When a (10-1)-oriented Mg2Sn2AsP3 surface [C2] is calculated with r2SCAN+rVV10, the γ_surf is 1.01 J/m2.

When a (10-1)-oriented InV2O6 surface [C2/m] is calculated with r2SCAN meta-GGA, the γ_surf is 0.67 J/m2.

When a (103)-oriented ZnIn2SnSb4 surface [I-42m] is calculated with r2SCAN+rVV10, the γ_surf is 0.67 J/m2.

When the (100) surface of Ti3MoIr2 [Cmmm] is calculated with r2SCAN meta-GGA, the γ_surf is 2.63 J/m2.

When a (001)-oriented CuIn3Sb2Te2 surface [P-4m2] is calculated with r2SCAN+rVV10 (remark: may be polar), the γ_surf is 0.83 J/m2.

We ran r2SCAN+rVV10 on a (10-1)-oriented HfSe2S surface [P21/m] and found that its γ_surf is 0.31 J/m2.

When a (132)-oriented Sr2La2O5 surface [Cmcm] is calculated with r2SCAN meta-GGA, the γ_surf is 0.81 J/m2.

We ran r2SCAN+rVV10 on the (10-10) surface of SrPd3Cu2 [P6/mmm] and found that its γ_surf is 1.59 J/m2.